Computed values

Crystal & Case & Functional & Vertical ionization energy [eV] \\
\hline
gaseous Zn(CH2SiMe3)Cl & name: chloro(trimethylsilylmethyl)zinc & ωB97M-V//ωB97X-D3(BJ) & 9.89 \\